Computed values

At the optB86b-vdW on r2SCAN geometries level, La migration by the vacancy mechanism in Ta (space group Im-3m) (on Ta's site, paired with a vacancy of Ta) (remark: the same calculation in r2SCAN missed its lab check on differences between solutes) shows a diffusion activation energy at the equilibrium vacancy concentration of 3.28 eV and an activation energy for diffusion with a frozen-in vacancy concentration of 0.09 eV.
At the RPBE on r2SCAN geometries level, Ir diffusion by exchange with a vacancy in NZr (space group No. 225) (Zr sublattice, paired with V_Zr, rich limits at the elemental references or the onset of spontaneous vacancy formation, other compounds not considered) (remark: the same calculation in r2SCAN missed its lab check; diffusion in real samples may be far faster) shows an activation energy of diffusion with equilibrium vacancies, Zr-rich of 4.26 eV and an activation energy of diffusion with equilibrium vacancies, N-rich of 2.29 eV.
At the PBEsol on r2SCAN geometries level, Li diffusion by exchange with a vacancy in Si$_{2}$Zr (space group No. 63) (on Si's site, paired with a Si vacancy, axes c < a < b, rich limits from the pure elements or spontaneous vacancy formation, competing phases ignored) (remark: the same calculation in r2SCAN missed its lab check; diffusion in real samples may be far faster) shows an activation energy of diffusion with equilibrium vacancies, Zr-rich of 1.37 eV and an activation energy of diffusion with equilibrium vacancies, Si-rich of 2.51 eV.
According to RPBE on r2SCAN geometries, Fe diffusion by exchange with a vacancy in Ni$_{2}$Si (space group No. 62) (Ni sublattice, paired with V_Ni, lattice parameters b < a < c, rich limits at the elemental references or the onset of spontaneous vacancy formation, other compounds not considered) (remark: the same calculation in r2SCAN missed its lab check; diffusion in real samples may be far faster) has an activation energy of diffusion with equilibrium vacancies, Ni-rich of 2.20 eV and an activation energy of diffusion with equilibrium vacancies, Si-rich of 1.43 eV.